Calculations on an N vacancy near the interface, SiO$_2$ on Si$_3$N$_4$ (layer: amorphous Si$_3$N$_4$, distance from interface 2: 6.2 Å, bonded atoms: 3 Si) with DFT-HSE06 (remark: one site in one model) yield a total spin magnetisation in charge state +3 of 0.00 μB and a smallest Si-Si interatomic distance across the vacant site (charge state +3) of 3.31 Å.
Calculations on an O atom (bonded to 3 Ga at 1.85 to 1.90 Å) in amorphous InGaZnO4 (defect-free, quenched sample 2) with r2SCAN with semicore states (remark: such values missed their lab check; a learned potential made the glass) yield a NQCC C_Q for ¹⁷O of 4.03 MHz.
With r2SCAN+rVV10, we obtain for La,Nb-codoped polar orthorhombic ZrO$_2$ (Pca2₁) with 6.25% La and 6.25% Nb on the cation sites ((001) film, -2% epitaxial strain, one Zr$_{28}$La$_2$Nb$_2$O$_{64}$ SQS supercell) an average Bader charge of La of 2.14 e, an average Bader charge of Zr of 2.68 e, an average Bader charge of Nb of 2.88 e and an average Bader charge of O of -1.33 e.
With PBE0-D3(BJ), we obtain for the gas-phase reaction In(tfac) → In + tfac (tfac: trifluoroacetylacetonato) a shortest In-O distance to the leaving ligand in the reactant of 2.259 Å, a maximum In–O bond distance to the dissociating ligand in the undissociated reactant of 2.265 Å, a total Mayer-Wiberg bond order to the leaving ligand of 0.80, a QTAIM charge of the leaving ligand in the reactant of -0.79 e and a D$_e$ to unrelaxed fragments of 452 kJ mol⁻¹.
With transition-state theory with Eckart tunneling on ωB97M-V//ωB97X-D3(BJ), we obtain for gas-phase ligand exchange between GeH4 and AlCl3 to form GeH3Cl and AlHCl2 (remark: not checked against measurements) a log₁₀ reaction probability per collision (100 °C, high-pressure limit) of -14.7, a log₁₀ reaction probability per collision (200 °C, high-pressure limit) of -12.3, a log₁₀ reaction probability per collision (300 °C, high-pressure limit) of -10.7 and a log₁₀ reaction probability per collision (400 °C, high-pressure limit) of -9.6.
Calculations on O interstitial in amorphous In-Ga-Zn-O (In:Ga:Zn = 5:1:6) (at a site where it rests at charge 0 as a peroxide ion, with O bonded to In at 2.17 Å, Zn at 2.21 Å, In at 2.55 Å, and O bonded to In at 2.13 Å, In at 2.38 Å, In at 2.41 Å, Fermi level at the conduction band minimum, against ½O2) with HISS (remark: a learned potential made the glass; not checked against measurements, and a related check on crystals missed; one site in one model) yield a ΔE$_f$ (charge 0) of 0.46 eV and a ΔE$_f$ (charge -2) of -1.30 eV.
With HSE06 ΔSCF on r2SCAN+rVV10 geometries, we obtain for a C atom (bonded to 3 H and Al; one of 2 alike) of intact adsorbed AlMe2Cl on β-Si$_3$N$_4$(0001) (6.0 NH$_2$/nm², 6.0 NH/nm²) (coverage 0.67 × 10¹⁴ cm⁻²) (remark: its lab check passed, but had no case like this) a binding energy E$_b$ of the carbon 1s level with respect to the vacuum level of the surface without adsorbates (calibrated to one measured line) of 287.21 eV.
With r2SCAN-D4//ωB97X-D3(BJ), we obtain for the gas-phase dissociative electron attachment e⁻ + RuMeF3 → RuMeF2⁻ + F (remark: not checked against measurements; a ground state's spin is unsure) an E$_{th}$ (thermochemical, 0 K) of 1.82 eV.